Computed values

Within HSE06+rVV10 on r²SCAN+rVV10 geometries, one Bi atom on free-standing graphene with a V<sub>1</sub> defect (single C vacancy) (remark: the same calculation in r2SCAN+rVV10 missed its lab check) is found to have a binding energy (at its deepest site, against the free atom, positive if bound) of 4.37 eV, an energy relative to the free atom (at the transition state for passing through) of 2.79 eV, an energy relative to an adatom on the pristine sheet (at its deepest site) of -4.17 eV and an energy relative to an adatom on the pristine sheet (at the transition state for passing through) of 2.99 eV.
The reaction [C2H3O2]* + MoCl5 → Cl* + [C2H3O2]MoCl4* at a full inhibitor layer of acetic acid (bound by AcOH → C2H3O2* + ½ H2; 5.6 per nm²) on TiN(100) (clean surface) (1.78 nm² cell) was studied in rev-vdW-DF2//r²SCAN+rVV10 (remark: not checked against measurements; its electronic state is in doubt), where its reaction energy (from the separated reactants to the adsorbed products) equals -0.96 eV.